First-principles data

Within r²SCAN+rVV10, ZrN(100) + 1.2 O/nm² (adsorbed on the bare surface) (A = 0.84 nm² per surface cell) (remark: a rebuilt layer, which a real surface needn't reach; from a provisional projection) is found to have a mean ICOHP of the intact Zr–N back bonds before modification, for surface Zr bonded to 1 O of the added atoms of -3.58 eV and a final-state average ICOHP of the unbroken back bonds to N of surface Zr atoms having 1 added O neighbors of -2.91 eV.
initially bare TaN(100) in its cubic phase, after O-for-N substitution of 2.6 N per nm² at 2 O per N (A = 0.77 nm² per surface cell) was studied in r²SCAN+rVV10 (remark: a rebuilt layer, which a real surface needn't reach; from a provisional projection; r2SCAN+rVV10's magnetism here may be an artefact; the starting surface has a lower form), where its mean ICOHP of the intact Ta–N back bonds before modification, for surface Ta bonded to 1 O of the added atoms equals -4.07 eV and its final-state average ICOHP of the unbroken back bonds to N of surface Ta atoms having 1 added O neighbors equals -5.62 eV.
β-Si3N4(10-10) with 4.5 NH2 and 4.5 NH per nm², after F-for-NH2 exchange at 0.8 per nm² (A = 1.32 nm² per surface cell) was studied in r²SCAN+rVV10 (remark: from a provisional projection), where its mean ICOHP of the intact Si–N back bonds before modification, for surface Si bonded to 1 F of the added atoms equals -8.15 eV and its final-state average ICOHP of the unbroken back bonds to N of surface Si atoms having 1 added F neighbors equals -8.57 eV.
initially bare GaN(10-10) with 3.0 N per nm² removed and 3 Br put in place of each (A = 0.99 nm² per surface cell) was studied in r²SCAN+rVV10 (remark: a rebuilt layer, which a real surface needn't reach; from a provisional projection), where its mean ICOHP of the intact Ga–N back bonds before modification, for surface Ga bonded to 1 Br of the added atoms equals -6.14 eV and its final-state average ICOHP of the unbroken back bonds to N of surface Ga atoms having 1 added Br neighbors equals -6.11 eV.